DFT results

Crystal  Space group  Method  Remark  Mixing energy relative to MgAl$_2$O$_4$ and MgSc$_2$O$_4$ in the Fd$\bar{3}$m structure [meV/atom]
Mg2ScAl3O8  R-3m  HSE06  doubtful: it includes the strain energy of another functional's geometry  39.52